Computed values

| Crystal | System | Method | Remark | E_seg relative to the most stable site in bulk Cu (negative if bound) [eV] |
|---|---|---|---|---|
| interstitial fluorine impurity in an asymmetric Σ75 coincidence boundary of fcc copper, (3 -4 0)/(2 -11 10), 52.2° | number 33 of 62 candidate sites, most stable first, ranked by a machine-learned force field, solute areal density 1.04 nm⁻² | PBEsol | not checked against measurements; the solute changed the boundary's structure | -0.56 |